DFT results

Sn₂GaMn₆Si₃ in Cmmm, 8 GPa by MACE-MPA-0 (machine-learned potential) (remark: doubtful: it relaxed to a cell whose proportions differ from the given one's by over 8%) => lowest zone-centre optic mode frequency (negative when imaginary) 91.20 cm⁻¹